First-principles data

r2SCAN gives V_O plus 2 N replacing 2 neighboring O, near the a-HfO2/a-In2O3 heterointerface (depth in a-HfO2 = 2.0 Å, relative to interface 1) (remark: one site in one model; the defect moves or rebonds away from this site; a nearby site is lower; a lower state of another sort isn't counted; includes a wider rearrangement of the stack; an unsure charge correction; the same calculation in HSE06 missed its lab check) a (+6/+3) charge transition level above the a-In2O3 VBM of 0.92 eV.